monoclinic CsHF (C2/m), at a pressure of 3 GPa | PBEsol | lowest Γ-point phonon frequency excluding acoustic modes (imaginary reported as negative): 35.29 1/cm | mean electronic dielectric constant ε∞: 2.542 | isotropically averaged refractive index n(λ → ∞): 1.595
monoclinic Mg6Hf2ZrIn3 (C2/m) | PBEsol | lowest Γ-point phonon frequency excluding acoustic modes (imaginary reported as negative): 75.47 1/cm
triclinic AsSBr (P-1) | PET-OMat-S+D3(BJ) (machine-learned potential) | lowest Γ-point phonon frequency excluding acoustic modes (imaginary reported as negative): 61.29 1/cm
Sr2Ru2NiIrAs4 (C222), -2.4% biaxial strain in the (010) plane | PBEsol | lowest Γ-point phonon frequency excluding acoustic modes (imaginary reported as negative): 28.95 1/cm
tetragonal BaPt2Zn4 (I4/mmm) | MACE-MPA-0 (machine-learned potential) | lowest Γ-point phonon frequency excluding acoustic modes (imaginary reported as negative): 37.47 1/cm
ScInS2 (P63/mmc), -4.5% biaxial strain in the (0001) plane | PET-OMAD-S (machine-learned potential) | lowest Γ-point phonon frequency excluding acoustic modes (imaginary reported as negative): 38.17 1/cm
rhombohedral K2PbGeBr6 (R3), at a pressure of 3 GPa | PBEsol | lowest Γ-point phonon frequency excluding acoustic modes (imaginary reported as negative): 26.76 1/cm
tetragonal CsKRb2Li4Te4 (I4mm), (001)-plane biaxial strain: +1.5% | PBEsol | lowest Γ-point phonon frequency excluding acoustic modes (imaginary reported as negative): 52.84 1/cm | mean electronic dielectric constant ε∞: 4.646 | isotropically averaged refractive index n(λ → ∞): 2.155 | double refraction (ne − no): -0.093